solid Mg2(C8H11N2)2(tBu)2 (C8H11N2 has SMILES CC(C)N=Cc1ccc[n-]1), P-1 molecular crystal with 1 formula unit in the primitive unit cell; rev-vdW-DF2 (remark: this method missed its lab check on differences between like compounds; melting and decomposition are ignored; this method overstates metal-organics' vapor pressures, on average over tenfold; this functional's sublimation energies depend on the pseudopotentials); log10 VP (Pa, 25 °C): -6.0; log10 VP (Pa, 125 °C): 0.1; log10 VP (Pa, 175 °C): 2.1; log10 VP (Pa, 225 °C): 3.7; sublimation temperature at 1 Torr vapor pressure: 449 K
solid Zr2(C8H13O3)2(OiPr)6 (C8H13O3 has SMILES CC([O-])=CC(=O)OC(C)(C)C), molecular crystal, space group P-1, 2 formula units per primitive cell; r²SCAN+rVV10//rev-vdW-DF2 (remark: the same calculation in rev-vdW-DF2 missed its lab check on differences between like compounds; melting and decomposition are ignored; a very soft mode may overstate the entropy and pressure); log10 VP (Pa, 125 °C): -2.1; log10 VP (Pa, 175 °C): 0.7
solid Cd(C6H12N2)(Me)2 (C6H12N2 has SMILES C1CN2CCN1CC2), molecular solid, orthorhombic Pnma, 4 formula units per unit cell; r²SCAN-D4//rev-vdW-DF2 (remark: the same calculation in rev-vdW-DF2 missed its lab check on differences between like compounds; melting and decomposition are ignored; this method overstates metal-organics' vapor pressures, on average over tenfold; a very soft mode may overstate the entropy and pressure); log10 VP (Pa, 25 °C): -2.7; log10 VP (Pa, 75 °C): -0.1; log10 VP (Pa, 125 °C): 1.9; log10 VP (Pa, 175 °C): 3.4; sublimation temperature at 1 Torr vapor pressure: 405 K
solid In(C9H19N)(C3HF6O)3 (C9H19N has SMILES CC1(C)CCCC(C)(C)N1, C3HF6O has SMILES [O-]C(C(F)(F)F)C(F)(F)F), molecular crystal, space group P21/c, Z = 4 in the primitive cell; PBE0-D4//rev-vdW-DF2 (remark: the same calculation in rev-vdW-DF2 missed its lab check on differences between like compounds; melting and decomposition are ignored; this method overstates metal-organics' vapor pressures, on average over tenfold; a very soft mode may overstate the entropy and pressure); log10 VP (Pa, 25 °C): 0.0